DFT results

HSE06 ΔSCF on r2SCAN+rVV10 geometries predicts that a surface Ga atom (bonded to 3 O, and to N of the adsorbate; 1.1 Å below the adsorbate-free surface's top heavy atom) beside reacted SiH3(NiPr2) (split into C6H16NSi (on Ga and O) and H (on Zn)) on bare amorphous InGaZnO4 substrate (coverage 0.86 per nm²) (remark: its lab check passed, but had no case like this; one small patch, and a learned potential made the glass; its calibration, in a metal, may not carry over; other products may be lower) has a Ga 2p3/2 BE (vs. E_vac of the adsorbate-free surface, one-point calibration to experiment) of 1124.16 eV.